DFT results

Task: estimate the r²SCAN result for an O atom (bonded to 1 In and 3 Zn; 3.42 Å from the defect) at an O vacancy (charge +2; the missing O was bonded to 2 In and 1 Zn; nearest metals In at 2.4 Å, In at 2.4 Å, Zn at 2.7 Å, Zn at 3.0 Å and Zn at 3.4 Å) in a-InZnO (In:Zn = 1:3) (remark: not checked against measurements; a learned potential made the glass; without the cell's charged background, about 0.2 eV higher per unit of positive charge; with the core hole its sign may differ).
Answer: initial-state O 1s binding-energy shift (relative to its element's mean in the defect-free film) 0.07 eV and initial-state O 1s binding-energy shift (relative to the same atom without the defect) -0.21 eV

Task: estimate the r²SCAN result for an O atom (bonded to 3 Ga; 2.53 Å from the defect) at interstitial H (charge -1; as a hydroxyl; nearest metals Ga at 2.3 Å, Ga at 2.4 Å, Ga at 2.6 Å, Ga at 2.7 Å and Zn at 3.1 Å) in a-GaZnO (Ga:Zn = 5:1) (remark: not checked against measurements; a learned potential made the glass; metals trap two of the electrons; without the cell's charged background, about 0.2 eV higher per unit of positive charge; with the core hole its sign may differ).
Answer: initial-state O 1s binding-energy shift (relative to its element's mean in the defect-free film) -0.26 eV and initial-state O 1s binding-energy shift (relative to the same atom without the defect) -0.56 eV

Q: What does r²SCAN give for an O atom (bonded to 4 Ga; 3.16 Å from the defect) at an O vacancy (charge 0; the missing O was bonded to 1 In and 2 Ga; nearest metals In at 1.6 Å, Ga at 1.7 Å, Ga at 2.4 Å, Ga at 3.2 Å and Ga at 3.7 Å) in a-InGaO (In:Ga = 1:2) (remark: not checked against measurements; a learned potential made the glass; with the core hole its sign may differ)?
A: The initial-state O 1s binding-energy shift (relative to its element's mean in the defect-free film) is 0.83 eV and the initial-state O 1s binding-energy shift (relative to the same atom without the defect) is -0.10 eV.

Task: estimate the r²SCAN result for an O atom (bonded to 3 In and 1 Ga; 3.21 Å from the defect) at an O vacancy holding one H (charge +1; as H on metal; the missing O was bonded to 1 In and 2 Zn; nearest metals Zn at 1.9 Å, Zn at 2.0 Å, In at 2.1 Å, In at 3.3 Å and Ga at 3.4 Å) in non-crystalline In–Ga–Zn oxide with [In]:[Ga]:[Zn] = 3:1:2 (remark: not checked against measurements; a learned potential made the glass; without the cell's charged background, about 0.2 eV higher per unit of positive charge; with the core hole its sign may differ).
Answer: initial-state O 1s binding-energy shift (relative to its element's mean in the defect-free film) 1.00 eV and initial-state O 1s binding-energy shift (relative to the same atom without the defect) 0.20 eV

Task: estimate the r²SCAN result for an O atom (bonded to 2 Ga and 1 Zn; 3.94 Å from the defect) at an O vacancy (charge 0; the missing O was bonded to 1 In and 2 Ga; nearest metals In at 1.2 Å, Ga at 1.6 Å, Ga at 3.2 Å, Ga at 3.3 Å and Ga at 3.4 Å) in non-crystalline In–Ga–Zn oxide with [In]:[Ga]:[Zn] = 1:4:1 (remark: not checked against measurements; a learned potential made the glass; includes a lasting rearrangement of the glass; with the core hole its sign may differ).
Answer: initial-state O 1s binding-energy shift (relative to its element's mean in the defect-free film) -0.43 eV and initial-state O 1s binding-energy shift (relative to the same atom without the defect) -0.27 eV

Q: What does r²SCAN give for an O atom (bonded to 1 Ga and 2 Zn; 3.08 Å from the defect) at an O vacancy (charge 0; the missing O was bonded to 4 Zn; nearest metals Zn at 1.6 Å, Zn at 1.7 Å, Zn at 1.8 Å, Zn at 1.8 Å and Ga at 3.5 Å) in non-crystalline In–Ga–Zn oxide with [In]:[Ga]:[Zn] = 1:1:4 (remark: not checked against measurements; a learned potential made the glass; with the core hole its sign may differ)?
A: The initial-state O 1s binding-energy shift (relative to its element's mean in the defect-free film) is 0.02 eV and the initial-state O 1s binding-energy shift (relative to the same atom without the defect) is 0.07 eV.

Task: estimate the r²SCAN result for an O atom (bonded to 2 In and 2 Ga; 3.37 Å from the defect) at interstitial H (charge +1; as a hydroxyl; nearest metals Zn at 2.2 Å, Zn at 2.6 Å, Ga at 2.7 Å, Ga at 2.8 Å and In at 2.9 Å) in non-crystalline In–Ga–Zn oxide with [In]:[Ga]:[Zn] = 1:2:1 (remark: not checked against measurements; a learned potential made the glass; without the cell's charged background, about 0.2 eV higher per unit of positive charge; with the core hole its sign may differ).
Answer: initial-state O 1s binding-energy shift (relative to its element's mean in the defect-free film) 0.39 eV and initial-state O 1s binding-energy shift (relative to the same atom without the defect) 0.09 eV

Q: What does r²SCAN give for an O atom (bonded to 2 In and 2 Zn; 3.01 Å from the defect) at interstitial H (charge -1; as a hydroxyl; nearest metals Ga at 2.5 Å, In at 2.6 Å, Zn at 2.6 Å, Zn at 3.0 Å and In at 3.1 Å) in non-crystalline In–Ga–Zn oxide with [In]:[Ga]:[Zn] = 3:2:1 (remark: not checked against measurements; a learned potential made the glass; it may ionize in a larger cell; metals trap two of the electrons, and in HSE06 such forms are almost never as stable as charge +1; includes a lasting rearrangement of the glass; without the cell's charged background, about 0.2 eV higher per unit of positive charge; with the core hole its sign may differ)?
A: The initial-state O 1s binding-energy shift (relative to its element's mean in the defect-free film) is -0.18 eV and the initial-state O 1s binding-energy shift (relative to the same atom without the defect) is -0.06 eV.

Q: What does r²SCAN give for an O atom (bonded to 4 Zn; 2.93 Å from the defect) at an O vacancy (charge +2; the missing O was bonded to 1 Ga and 3 Zn; nearest metals Zn at 2.3 Å, Zn at 2.4 Å, Zn at 2.7 Å, Ga at 3.0 Å and Ga at 3.5 Å) in a-GaZnO (Ga:Zn = 1:2) (remark: not checked against measurements; a learned potential made the glass; without the cell's charged background, about 0.2 eV higher per unit of positive charge; with the core hole its sign may differ)?
A: The initial-state O 1s binding-energy shift (relative to its element's mean in the defect-free film) is 0.17 eV and the initial-state O 1s binding-energy shift (relative to the same atom without the defect) is 0.40 eV.

Task: estimate the r²SCAN result for an O atom (bonded to 2 In, 1 Ga and 1 Zn; 1.82 Å from the defect) at interstitial H (charge +1; as a hydroxyl; nearest metals Ga at 2.5 Å, Zn at 2.6 Å, Zn at 2.8 Å, In at 2.9 Å and In at 2.9 Å) in non-crystalline In–Ga–Zn oxide with [In]:[Ga]:[Zn] = 2:3:1 (remark: not checked against measurements; a learned potential made the glass; without the cell's charged background, about 0.2 eV higher per unit of positive charge; with the core hole its sign may differ).
Answer: initial-state O 1s binding-energy shift (relative to its element's mean in the defect-free film) -0.40 eV and initial-state O 1s binding-energy shift (relative to the same atom without the defect) 0.15 eV

Task: estimate the r²SCAN result for an O atom (bonded to 1 In, 1 Ga and 1 Zn; 3.93 Å from the defect) at interstitial H (charge -1; as H on metal; nearest metals In at 1.8 Å, Zn at 1.9 Å, Zn at 2.5 Å, Zn at 3.0 Å and Zn at 3.0 Å) in non-crystalline In–Ga–Zn oxide with [In]:[Ga]:[Zn] = 1:3:6 (remark: not checked against measurements; a learned potential made the glass; usually not the lowest form at this charge; without the cell's charged background, about 0.2 eV higher per unit of positive charge; with the core hole its sign may differ).
Answer: initial-state O 1s binding-energy shift (relative to its element's mean in the defect-free film) -0.30 eV and initial-state O 1s binding-energy shift (relative to the same atom without the defect) -0.15 eV

Q: What does r²SCAN give for an O atom (bonded to 4 Zn; 3.99 Å from the defect) at an O vacancy (charge 0; the missing O was bonded to 1 In and 3 Zn; nearest metals Zn at 1.7 Å, In at 1.8 Å, Zn at 2.1 Å, Zn at 2.2 Å and Zn at 3.2 Å) in a-InZnO (In:Zn = 1:5) (remark: not checked against measurements; a learned potential made the glass; includes a lasting rearrangement of the glass; with the core hole its sign may differ)?
A: The initial-state O 1s binding-energy shift (relative to its element's mean in the defect-free film) is 0.17 eV and the initial-state O 1s binding-energy shift (relative to the same atom without the defect) is 0.00 eV.

Q: What does r²SCAN give for an O atom (bonded to 4 In; 3.10 Å from the defect) at interstitial H (charge +1; as a hydroxyl; nearest metals Zn at 2.3 Å, In at 2.6 Å, In at 2.7 Å, In at 2.8 Å and In at 3.0 Å) in amorphous In-Zn oxide (In:Zn = 2:1) (remark: not checked against measurements; a learned potential made the glass; without the cell's charged background, about 0.2 eV higher per unit of positive charge; with the core hole its sign may differ)?
A: The initial-state O 1s binding-energy shift (relative to its element's mean in the defect-free film) is 0.07 eV and the initial-state O 1s binding-energy shift (relative to the same atom without the defect) is 0.16 eV.

Task: estimate the r²SCAN result for an O atom (bonded to 2 Ga and 1 Zn; 3.32 Å from the defect) at an O vacancy (charge 0; the missing O was bonded to 2 Ga and 1 Zn; nearest metals Zn at 1.3 Å, Ga at 1.6 Å, Ga at 2.8 Å, Ga at 3.2 Å and Ga at 3.5 Å) in a-GaZnO (Ga:Zn = 2:1) (remark: not checked against measurements; a learned potential made the glass; includes a lasting rearrangement of the glass; with the core hole its sign may differ).
Answer: initial-state O 1s binding-energy shift (relative to its element's mean in the defect-free film) 0.08 eV and initial-state O 1s binding-energy shift (relative to the same atom without the defect) 0.01 eV

Q: What does r²SCAN give for an O atom (bonded to 3 Ga; 2.35 Å from the defect) at an O vacancy holding one H (charge -1; as H on metal; the missing O was bonded to 1 In and 2 Ga; nearest metals Ga at 1.7 Å, In at 1.8 Å, Ga at 2.2 Å, Ga at 3.2 Å and Ga at 3.3 Å) in amorphous In-Ga oxide (In:Ga = 1:5) (remark: not checked against measurements; a learned potential made the glass; metals trap two of the electrons, and in HSE06 such forms are almost never as stable as charge +1; without the cell's charged background, about 0.2 eV higher per unit of positive charge; with the core hole its sign may differ)?
A: The initial-state O 1s binding-energy shift (relative to its element's mean in the defect-free film) is -0.09 eV and the initial-state O 1s binding-energy shift (relative to the same atom without the defect) is -0.54 eV.

Q: What does r²SCAN give for an O atom (bonded to 2 In and 1 Zn; 3.79 Å from the defect) at an O vacancy with one H 3.4 Å away (charge -1; as H on metal; the missing O was bonded to 2 Ga and 2 Zn; the metals nearest to the vacant site are Zn at 1.3 Å, Zn at 1.6 Å, Ga at 2.3 Å, In at 2.8 Å and Ga at 3.2 Å) in InGaZnO4 quenched into the amorphous state at 3 K ps⁻¹ (remark: not checked against measurements; a learned potential made the glass; it may ionize in a larger cell; metals trap two of the electrons, and in HSE06 such forms are almost never as stable as charge +1; without the cell's charged background, about 0.2 eV higher per unit of positive charge; with the core hole its sign may differ)?
A: The initial-state O 1s binding-energy shift (relative to its element's mean in the defect-free film) is -0.55 eV and the initial-state O 1s binding-energy shift (relative to the same atom without the defect) is -0.12 eV.